Calculated properties

polar Pca2₁ phase of Hf0.5Zr0.5O2 with 12.5 cat.% V and N on 6.25% of anion sites, stress-free, one quasi-random Hf14Zr14V4O60N4 cell, single domain, axis 1 the long one and 3 along the polarization as counted from fluorite
functional: r²SCAN+rVV10
frozen-ion piezoelectric constant e33: 0.53 C/m²
e33^int: -2.57 C/m²
elastic constant C33 without internal-strain relaxation: 444 GPa

InGaZnO4 (amorphous, low density, 5.53 g/cm³), O atom (bonded to 2 In and 1 Ga; 2.79 Å from the defect) at an O vacancy holding one H (charge +1; as H on metal; the missing O was bonded to 3 In and 1 Ga; nearest metals Ga at 1.9 Å, In at 2.2 Å, In at 2.4 Å, In at 2.6 Å and Zn at 3.3 Å)
functional: r2SCAN
remark: such values missed their lab check; a learned potential made the glass; includes a lasting rearrangement of the glass; the sign means little, as η is near 1
¹⁷O quadrupole coupling constant (C_Q): 4.32 MHz
electric field gradient asymmetry parameter: 0.99

non-crystalline Zr4Al3, melt-quenched
functional: PBEsol
remark: a learned potential made the glass
smallest distance between two aluminum atoms: 2.48 Å
closest Al···Zr contact: 2.66 Å
smallest distance between two zirconium atoms: 2.59 Å

cyclo[C(CHCH2)CHCHCHCH]* → cyclo[C(CHCH)CHCHCHCH]* + H* on Ir(211)
functional: harmonic transition-state theory on rev-vdW-DF2
remark: this method missed its lab check on barriers
base-10 logarithm of the forward reaction rate constant in s⁻¹ at 200 °C: 7.0
base-10 logarithm of the forward reaction rate constant in s⁻¹ at 300 °C: 8.0
base-10 logarithm of the forward reaction rate constant in s⁻¹ at 400 °C: 8.8
log10 of the reverse rate coefficient in s⁻¹ per surface site at 300 °C, for unit coverages of the reacting species: 7.8

Al2O3-on-GaN heterostructure with (0001) substrate orientation, Al atom (bonded to 3 O at 1.74 to 1.85 Å and 1 Al at 2.65 Å; 1.6 Å from the defect's centre; 4.6 Å into the amorphous Al2O3 from the interface at the Ga face (0001) of GaN) at an O vacancy (charge 0; 4.8 Å into the amorphous Al2O3 from the interface at the Ga face (0001) of GaN) in a stack
functional: HSE06
remark: one small model of the interface; the glass has partly ordered
ground-state IAO charge of Al: 0.99 e

amorphous multicomponent oxide with In, Ga and Zn cations in a mole ratio of 5:1:6, O atom (bonded to 2 In and 2 Zn; 3.52 Å from the defect) at an O vacancy (charge +2; the missing O was bonded to 3 In and 1 Zn; nearest metals In at 2.4 Å, In at 2.5 Å, Zn at 2.7 Å, In at 2.9 Å and Zn at 3.1 Å)
functional: r2SCAN
remark: not checked against measurements; a learned potential made the glass; without the cell's charged background, about 0.2 eV higher per unit of positive charge; with the core hole its sign may differ
O 1s binding energy shift in the initial-state approximation, relative to the O mean in the pristine film: 0.38 eV
defect-induced initial-state shift in the O 1s binding energy of the same atom: 0.05 eV

the reaction SiH* → H* + Si* on Ni/Si-terminated NiSi(010) (axes b < a < c)
functional: harmonic transition-state theory on r²SCAN+rVV10//rev-vdW-DF2
remark: the same calculation in rev-vdW-DF2 missed its lab check on barriers
base-10 logarithm of the forward reaction rate constant in s⁻¹ at 200 °C: 11.9
base-10 logarithm of the forward reaction rate constant in s⁻¹ at 300 °C: 12.0
base-10 logarithm of the forward reaction rate constant in s⁻¹ at 400 °C: 12.1
log10 of the reverse rate coefficient in s⁻¹ per surface site at 300 °C, for unit coverages of the reacting species: 10.3

substitutional fluorine impurity (F_O) in an amorphous oxide of Ga and Zn in the atomic ratio 1:1, at an O site originally bonded to Ga at 1.83 Å, Ga at 1.88 Å, Zn at 1.99 Å, Fermi level at the conduction band minimum, against ½F2 and ½O2
functional: HSE06 (relaxed in HSE06)
remark: a learned potential made the glass; not checked against measurements; one site in one model; includes a lasting rearrangement of the glass
formation energy of the defect in the -1 charge state: 0.01 eV

Si (silicon) (#227), interstitial molybdenum atom at a 90° Shockley partial dislocation, Burgers vector 1/6⟨112⟩, line along ⟨110⟩, glide plane (111), core structure: glide set, with the double-period reconstruction, one defect per 15.4 Å of line
functional: r2SCAN
nearest-neighbour distance of Mo in the bulk, charge state 0: 2.44 Å
Lowdin charge of Mo, bulk defect in charge state 0: 0.10 e
bulk defect relaxation volume (q = 0): 3.0 Å3

amorphous multicomponent oxide with In, Ga and Zn cations in a mole ratio of 2:1:3, Zn atom (bonded to 5 O at 2.00 to 2.16 Å), defect-free, quenched sample 2
functional: HSE06 on r²SCAN geometries
remark: such values missed their lab check; a learned potential made the glass
⁶⁷Zn quadrupolar coupling constant C_Q: 18.8 MHz

SiO* → O* + Si* on O-precovered Mo(110) (10.7 O atoms/nm²), 1.12 nm² cell
functional: harmonic transition-state theory on rev-vdW-DF2
remark: this method missed its lab check on clean surfaces' barriers; the layer has a lower arrangement that the search missed; the saddle has no imaginary mode on a rigid slab; the layer rearranges into a higher form than its reference, and a lower one may exist
base-10 logarithm of the forward reaction rate constant in s⁻¹ at 200 °C: 5.2
base-10 logarithm of the forward reaction rate constant in s⁻¹ at 300 °C: 6.5
base-10 logarithm of the forward reaction rate constant in s⁻¹ at 400 °C: 7.5
log10 of the reverse rate coefficient in s⁻¹ per surface site at 300 °C, for unit coverages of the reacting species: 3.9

SiO2 on Si(001) under 1.5% biaxial compression, Si dangling bond (backed by three Si, a model of the Pb1 centre) near the interface, 1.0 Å into the Si from interface 1
functional: HSE06
remark: one site in one model
M_tot (spin) for charge state 0: 1 Bohr magnetons
shortest bond length of the Si atom, to Si, charge state 0: 2.299 Å
atomic charge of Si in the intrinsic atomic orbital basis, charge state 0: -0.11 e
highest Hirshfeld atomic spin density, on Si, q = 0: 0.56 Bohr magnetons

tungstenite (tungsten disulfide) (#194), Gd dopant on a W site
functional: r²SCAN+rVV10 with HSE06 band edges
remark: a charge may not be stable; this method missed its lab check; 4f levels left out
transition level ε(2-/3-) measured from the VBM: 1.51 eV
transition level ε(2-/3-) measured down from the CBM: 0.07 eV

Cu native-oxide surrogate, Cu2O(100) with 5.6 bridging OH per square nanometer, HfCl4 adsorbed on a full inhibitor layer of aniline (bound by aniline + OH* → C6H6N* + H2O; 4.2 per nm²), 1.43 nm² cell
functional: transition-state theory on HSE06-D3(BJ)//r²SCAN+rVV10
remark: not checked against measurements; the adsorbed precursor has a lower state, perhaps behind a barrier; with estimated vibrations
k_B T² d ln k_des/dT for molecular desorption at 250 °C: 0.44 eV
log10 of the molecular desorption rate constant in s⁻¹ at 150 °C: 11.2
log10 of the molecular desorption rate constant in s⁻¹ at 250 °C: 12.3
log10 of the molecular desorption rate constant in s⁻¹ at 350 °C: 12.9

polar orthorhombic (Pca21) HfO2 with Al on 6.25% of the cation sites and compensating vacancies on 1.56% of the O sites, (111) film at +1% biaxial strain, one quasi-random Hf30Al2O63 cell, single domain, axis 1 the long one and 3 along the polarization as counted from fluorite
functional: r2SCAN
remark: not checked against measurements
elastic stiffness constant C44: 80 GPa
elastic stiffness constant C55: 48 GPa
elastic stiffness constant C66: 97 GPa

SbF2 + O⁻ channel of DEA to gaseous SbOF2
functional: B2GP-PLYP-D3(BJ)//ωB97X-D3(BJ)
remark: not checked against measurements
thermochemical onset at 0 K: 1.71 eV